1. Bi₃Te₂Se (No. 164): r2SCAN+rVV10 volume 33.3 Å³/atom